Simulation summary

crystal; case; functional; remark; mean energy of the third-lowest Ti d level in the conduction band (above the valence band edge) [eV]; bottom of the third-lowest Ti d level in the conduction band (above the valence band edge) [eV]; top of the third-lowest Ti d level in the conduction band (above the valence band edge) [eV]; filling of the third-lowest Ti d level in the conduction band [%]; share on Ti of the third-lowest Ti d level in the conduction band [%]
Si (Fd-3m) with Ti on 3.12% of the Si sites (1.5×10²¹ cm⁻³); periodic array of neutral dopants, at the undoped r2SCAN lattice, no spin-orbit coupling; HSE06 on r2SCAN geometries; not checked against measurements; 3.51; 3.45; 3.57; 0.0; 44